At the HSE06 level, NbVAu2 in P4/mmm shows a volume of 16 Å³/atom. According to PET-MAD-S 1.6 (machine-learned potential), FrPtCl5F in Cm (remark: doubtful) has a volume of 27 Å³/atom. At the r2SCAN level, ordered CsLaZn0.5Cd0.5Te3 in Amm2 shows a volume of 40 Å³/atom. At the PBEsol level, ordered ZnSe0.5Te0.5 in R3m ((0001) biaxial strain, ε = +2%) shows a volume of 26 Å³/atom. At the rSCAN level, BaAgZnAs2 in I-4m2 shows a volume of 23 Å³/atom. According to PBEsol, Lu4O in Pm-3m has a volume of 21 Å³/atom. At the r²SCAN+rVV10 level, TiCo2Pt in P4/mmm (remark: doubtful) shows a volume of 13 Å³/atom. At the r2SCAN level, double perovskite Sr2AlTaO6 in Fm-3m shows a volume of 12 Å³/atom. According to PBEsol+SOC, PtCu3 in Pm-3m has a volume of 12 Å³/atom. At the rVV10 level, Sr2CdI6 in P-31m shows a volume of 42 Å³/atom. According to HSE06, InGa2N2As in Imm2 ((001) biaxial strain, ε = -1.5%) has a volume of 16 Å³/atom. At the r2SCAN level, RbScZnBr4Cl2 in C2 shows a volume of 33 Å³/atom.